Simulation summary

Task: estimate the transition-state theory on optB88-vdW//r2SCAN+rVV10 result for tetrakis(tert-butoxo)hafnium adsorbed on a full inhibitor layer of (dimethylamino)trimethylsilane (bound by SiMe3(NMe2) → SiC5H14N* + ½ H2; 1.9 per nm²), less one molecule per cell, on Ru(0001) (clean surface) (10 Pa gas pressure, 1.57 nm² cell) (remark: not checked against measurements; the inhibitors move aside, over an unknown barrier; with estimated vibrations).
Answer: log10 of the equilibrium fractional coverage of the molecular (non-dissociated) precursor state at 250 °C, ignoring its reactions -3.4

Task: estimate the HSE06 (relaxed in HSE06) result for O_i in a-InGaZnO4 (site hosting a peroxide anion at net defect charge 0, cation–O distances 1.91 Å (Ga) and 2.13 Å (In) for one atom, 2.19 and 2.33 Å (both In) for the other) (remark: a learned potential made the glass; not checked against measurements, and a related check on crystals missed; one site in one model; includes a lasting rearrangement of the glass).
Answer: correlation energy U including structural relaxation -0.65 eV

Task: estimate the harmonic transition-state theory on r2SCAN+rVV10//rev-vdW-DF2 result for the reaction CH3CH2CH3* → CH3CH2CH2* + H* on Ir(211) (remark: the same calculation in rev-vdW-DF2 missed its lab check on barriers).
Answer: log10 kf(200 °C) in s⁻¹ 10.6, log10 kf(300 °C) in s⁻¹ 10.9, log10 kf(400 °C) in s⁻¹ 11.1, log10 of the reverse rate constant in s⁻¹ at 300 °C, per site at unit coverages 2.8 and log10 γ at 300 °C, γ = reaction probability per gas-surface collision 0.0

Q: What does optB88-vdW//rev-vdW-DF2 give for CH3C(CH2)NH2(a) → CH3C(CH2)NH(a) + H(a) on the Cu(111) facet (remark: the same calculation in rev-vdW-DF2 missed its lab check)?
A: The forward activation barrier from the adsorbed reactant is 1.29 eV and the ETS relative to the gas-phase reactant is 0.38 eV.